Simulation summary

With LAK, we obtain for B1 HoN (remark: not the ground state) a maximum spin magnetic moment on a single atom of 3.870 μB. Experimentally, HoN (Fm-3m) has an ordered moment of 8.9 μB (rock salt, for Ho).
With DFT (r2SCAN), we obtain for Zn substituting for Cu in Cu2AlGaO4 (space group P-3m1) (1 in 8) a maximum spin magnetic moment on a single atom of 0.097 μB.